First-principles data

With PBEsol on HSE06 geometries, we obtain for Os at the Zr position in monoclinic zirconium(IV) oxide [No. 14] (charge 0, spin 1, about C1 symmetry, nucleus: Os with 6 O at 1.92 to 2.15 Å, part of the defect and with the most spin) a Voronoi atomic spin population ρ of 1.386 electrons. With r2SCAN on HSE06 geometries, we obtain for Mg on Si's site next to Sc on Si's site in 4H-SiC [P63mc] (4H polytype, charge +1, spin 2, on the hexagonal site of Si and the quasi-cubic site of Si, about Cs symmetry, nucleus: C with 3 Si at 1.85 to 1.86 Å and 1 Mg at 2.15 Å, 6.63 Å from the atom with the most spin) (remark: the ground state is unsure) a Voronoi atomic spin population ρ of 0.384 electrons.